First-principles data

Crystal; Symmetry; Method; Magnetic moment per atom [μ_B/atom]
Ga2GeTe4; No. 4; r2SCAN+rVV10; 0.0
AcN; No. 225; r²SCAN; 0.0
FeHfZrS5; No. 7; r2SCAN+rVV10; 0.0
Bi2ZnFeTe5; No. 2; r2SCAN+rVV10; 0.0